Calculated properties

| compound | symmetry | functional | result |
|---|---|---|---|
| Ag2 Te1 | #59 | DFT-r2SCAN | mean Bader atomic volume of silver 21.1 Å^3; mean Bader atomic volume of tellurium 31.1 Å^3 |
| NaSi17 | Fd-3m | DFT-r2SCAN | mean Bader atomic volume of sodium 14.2 Å^3; mean Bader atomic volume of silicon 22.1 Å^3 |